First-principles data

We ran GGA-PBEsol on a (100)-oriented film of NbRh₅ (about 8 Å thick, with molybdenum in place of the outermost niobium) and found that its E_vac − EF is 5.00 eV.

We ran r2SCAN+D3(BJ) on the (110) surface of Sc5Ag4Zn (P4/mmm) (4.8 Å film) and found that its E_vac − EF is 3.67 eV.